Simulation summary

Within rev-vdW-DF2, an ordered monolayer of the aminosilane C10H17NSi (O-H* + R-SiMe2(NMe2) → O-SiMe2R* + HNMe2, R = phenyl) on hydroxylated monoclinic-phase HfO₂ (-111) bearing 2.3/nm² terminal OH and 2.3/nm² bridging OH (2.29 molecules per nm², 1 per cell) is found to have an average number of bonds to the surface of 1 per molecule and a d(Si_mol–O_surf) of 1.65 Å.